Simulation summary

| Compound | System | Method | Remark | Result |
|---|---|---|---|---|
| chlorine-terminated silicon (100) in the 2×1 reconstruction (one Cl at each end of every dimer) | one impact of a neutral 50 eV Ar atom, incident at 55° from the normal, on a line that passes 0.91 Å from Cl 1.9 Å above the top and 1.65 Å from Si 1.2 Å below the top, slab at 0 K, at the moment of the greatest force on the projectile | r2SCAN meta-GGA | not checked against measurements; one trajectory, not a mean | potential energy relative to the slab at rest and the projectile at infinity 17.17 eV |
| uncovered (111) face of rhodium | band of the O-H stretch of OH bonded to three Rh (one mode per cell) at the reacting site after the step H2O → OH* + H* (H2O dissociates at a bond to H), 1.0 nm² cell | GGA-PBEsol | not checked against measurements; the product may have lower forms | infrared intensity I_⊥ (per cell, field perpendicular to the surface plane) 50 km/mol |